First-principles data

1. Al5PdY3 (P-62m), (10-10) surface, d_slab = 6.0 Å: HSE06 (remark: doubtful: it includes the strain energy of another functional's geometry) surface energy 1.57 J/m²
2. Au3Sr (R-3m), (11-20) surface, d_slab = 7.0 Å: PET-OMat-S (machine-learned potential) surface energy 0.67 J/m²
3. La3NiPt2Sn2Zn (Amm2), (110) surface, d_slab = 7.8 Å: r²SCAN surface energy 1.19 J/m²
4. CaAuBi (F-43m), (110) surface, 9.7 Å film: r²SCAN surface energy 0.69 J/m²
5. GaMgRu (I4mm), (110) surface, d_slab = 6.7 Å: LDA (remark: doubtful: it includes the strain energy of another functional's geometry) surface energy 1.69 J/m²
6. AuGa3Rh (C2/m), (110) surface, d_slab = 8.7 Å: GGA-PBEsol (remark: doubtful: the cells may differ in a second way, such as a distortion that only some of them made, so their differences needn't come from the stated change) surface energy 0.84 J/m²
7. AlFe2Ti (Fm-3m), (110) surface, d_slab = 8.1 Å: TM (remark: doubtful: it includes the strain energy of another functional's geometry) surface energy 2.94 J/m²
8. Nb2VAu2 (I4/mmm), (001) surface, 15.2 Å film: r2SCAN+SOC surface energy 1.58 J/m²